Simulation summary

| crystal | space group | case | theory | remark | result | measured |
|---|---|---|---|---|---|---|
| trigonal Sr7Ge2Te2S7 | P3m1 | - | r²SCAN | - | computed Kane energy at the minimum direct band gap 6.73 eV | - |
| cubic TaCu3Te4 | P-43m | - | r²SCAN+rVV10 | without LO-TO splitting | ω_max(Γ) 226 cm^-1 | - |
| LiYCu2P2 | P-3m1 | - | PBEsol | - | crystal density 5.45 g cm⁻³; N(E_F) 0.08 per eV per atom | - |
| cubic AlAu2Mg | Fm-3m | - | r²SCAN | - | transport spin polarization (negative if minority spins dominate) 0.0 %; smallest principal value of the plasma frequency tensor 8.71 eV; largest principal value of the plasma frequency tensor 8.71 eV; resistivity–mean free path product 9.1 10⁻¹⁶ Ω m²; ρ × λ (best axis) 9.1 10⁻¹⁶ Ω m²; worst-axis ρλ product 9.1 10⁻¹⁶ Ω m² | - |
| rhombohedral CrCsTe2 | R-3m | - | HSE06 | - | computed minimum direct band gap 1.50 eV | - |
| orthorhombic HBO2 | P212121 | - | r²SCAN+rVV10 | - | formation energy per atom -2.01 eV/atom | HBO2 (phase not stated): formation enthalpy -794.25 kJ/mol (298.15 K) |
| eta-InCu2 | - | - | r²SCAN+rVV10 | - | crystal density 9.14 g cm⁻³; energy relative to competing phases 105 meV atom⁻¹; cohesive energy 3.58 eV/atom; N(E_F) 0.18 per eV per atom | - |
| orthorhombic IrSc2 | Pnma | - | r²SCAN | - | formation energy per atom -0.83 eV/atom | - |
| cubic Rb2SeBr6 | Fm-3m | gap: G0W0 | the Bethe-Salpeter equation (on r²SCAN's bands) | - | S_1 exciton binding energy (BSE) 0.697 eV; energy spacing from the lowest singlet (S_1) to the first bright excitonic state 41 meV; first bright exciton's total oscillator strength 1.16 per nm³; oscillator strength of the first bright exciton along its strongest polarization direction 1.2 per nm³; E(S_1) − E(T_1) 494.5 meV | - |
| Cs2NaGaP2 | Ibam | - | vdW-DF3-opt2 | - | magnetic moment per atom 0.00 Bohr magnetons per atom | - |
| tetragonal Al6VTa | P4/mmm | - | r²SCAN | - | crystal density 5.43 g cm⁻³; energy relative to competing phases 5 meV atom⁻¹; cohesive energy 4.62 eV/atom; N(E_F) 0.15 per eV per atom | - |
| hexagonal ordered Ba0.5Sr0.5Cu | P63mc | element: Cu | r²SCAN, with a core hole | - | mean Cu 2p3/2 BE (with core hole) 932.98 eV; largest Cu 2p3/2 core-level shift between any two sites 0.01 eV | - |
| orthorhombic BiCs2H | Pnma | - | r²SCAN | - | average volume per atom 44.2 Å³ per atom | - |
| trigonal In2Mg2S5 | P-3m1 | - | optB86b-vdW | - | magnetic moment per atom 0.00 Bohr magnetons per atom | - |
| quartz-type BPO4 | - | - | r²SCAN | - | computed E_g 8.08 eV | - |
| monoclinic TaO5P | Cc | - | r²SCAN | - | magnetic moment per atom 0.00 Bohr magnetons per atom | - |